Calculated properties

## Sr₂In₂O₂Te₃ (No. 12)
PBEsol results
formation energy: -1.40 eV per atom